First-principles data

amorphous Se₀.₄₆Ge₀.₃₄Te₀.₂ / r2SCAN (remark: a learned potential made the glass) / DC dielectric constant: 11.3